NbCu7 (Fm-3m)
functional: PET-OMat-S (machine-learned potential)
longitudinal wave speed c_L in a polycrystal: 4.664 km s⁻¹
aggregate shear-wave velocity V_S: 2.086 km s⁻¹
elastic Debye temperature θ_D: 298.1 K